Compound & Case & Functional & Isotropic hyperfine interaction with the oxygen-17 nucleus [MHz] & Anisotropic ¹⁷O hyperfine coupling constant b (A∥ = a + 2b) [MHz] & ¹⁷O quadrupolar coupling constant CQ [MHz] & η_EFG & Voronoi spin population of the atom [electrons] & Integrated s spin density inside the atomic PAW sphere [electrons] \\
\hline
monoclinic O2Zr & zirconium interstitial, charge +1, spin 1/2, about C1 symmetry, nucleus: O with 4 Zr at 2.13 to 2.28 Å, 3.41 Å from the atom with the most spin & HSE06 & -8.26 & -2.60 & -0.91 & 0.16 & 0.039 & 0.001 \\